Simulation summary

[HSE06] Fr2IrCl6 (space group Fm-3m): sizes of the largest moments within atomic spheres (Ir) = 0.61 μB
[HSE06] FeCdNa2Cl6 (space group No. 1): sizes of the largest moments within atomic spheres (Fe) = 3.61 μB
[HSE06] C4H6CuO6 (space group No. 14): sizes of the largest moments within atomic spheres (Cu) = 0.77 μB
[HSE06] CuAs2O6 (space group No. 12): sizes of the largest moments within atomic spheres (Cu) = 0.81 μB
[HSE06] CsRuS2O8 (space group No. 148): sizes of the largest moments within atomic spheres (Ru) = 0.66 μB
[HSE06] C4H8CuN2O4 (space group P21/c): sizes of the largest moments within atomic spheres (Cu) = 0.73 μB
[HSE06] Co10Sr12O27 (space group No. 1): sizes of the largest moments within atomic spheres (Co) = 2.70 μB, sizes of the largest moments within atomic spheres (O) = 0.23 μB
[HSE06] CuFeIBr3 (space group P1): sizes of the largest moments within atomic spheres (Fe) = 3.88 μB, sizes of the largest moments within atomic spheres (Br) = 0.12 μB, sizes of the largest moments within atomic spheres (I) = 0.12 μB